Simulation summary

PBE+D3(BJ) run on ordered In0.5Ga0.5S (space group R3m), ultrathin sheet, 1 layer finished: directional harmonic mean hole mass ⟨1/mh*⟩⁻¹ = 3.614 m_e
DFT (PBE) run on YGa2AlN4 (space group Cmm2) finished: directional harmonic mean hole mass ⟨1/mh*⟩⁻¹ = 1.443 m_e
DFT (PBE) run on ordered Al0.75Ga0.25H3 (space group R-3m) finished: directional harmonic mean hole mass ⟨1/mh*⟩⁻¹ = 0.631 m_e, shear modulus (VRH average) = 30.92 GPa, Young's modulus (Voigt–Reuss–Hill average) = 70.83 GPa, Γ-point frequency of the computational cell's topmost phonon branch = 1872 cm^-1, E_mix (ref. AlH3 and GaH3, both Fd-3m) = 9.329 meV/atom
PBE+D3(BJ) run on ordered SnS1.4Se0.6 (space group Cm), ultrathin sheet, 1 layer finished: directional harmonic mean hole mass ⟨1/mh*⟩⁻¹ = 0.404 m_e
DFT (PBE) run on niobium vanadium oxide NbVO5 (space group Pmn21) finished: directional harmonic mean hole mass ⟨1/mh*⟩⁻¹ = 2.361 m_e, shear modulus (VRH average) = 39.76 GPa, Young's modulus (Voigt–Reuss–Hill average) = 105.0 GPa, Poisson's ratio νH in the Hill approximation = 0.320, polycrystalline P-wave velocity = 6.191 km/s
PBE+D3(BJ) run on ordered Hf0.5Zr0.5S2 (space group P21/m) finished: directional harmonic mean hole mass ⟨1/mh*⟩⁻¹ = 0.640 m_e
DFT-LDA run on InGaBAl3N6 (space group Cm) (remark: doubtful: the cells may differ in a second way, such as a distortion that only some of them made, so their differences needn't come from the stated change) finished: directional harmonic mean hole mass ⟨1/mh*⟩⁻¹ = 0.761 m_e
DFT (PBEsol) run on scandium aluminum indium oxide Sc2Al3In3O12 (space group R3) (remark: doubtful) finished: directional harmonic mean hole mass ⟨1/mh*⟩⁻¹ = 3.663 m_e
r²SCAN+D4 run on aluminum chloride AlCl3 (space group C2/m), ultrathin sheet, 2 layers finished: directional harmonic mean hole mass ⟨1/mh*⟩⁻¹ = 1.834 m_e
AM05 run on scandium gallium aluminum nitride Sc2GaAl2N5 (space group Imm2) (remark: doubtful) finished: directional harmonic mean hole mass ⟨1/mh*⟩⁻¹ = 0.990 m_e
PBE+D3(BJ) run on silver aluminum chloride AgAlCl4 (space group P-1) (remark: doubtful) finished: directional harmonic mean hole mass ⟨1/mh*⟩⁻¹ = 3.040 m_e
DFT (PBEsol) run on Ag10SbPS8 (space group Cm) (remark: doubtful) finished: directional harmonic mean hole mass ⟨1/mh*⟩⁻¹ = 1.086 m_e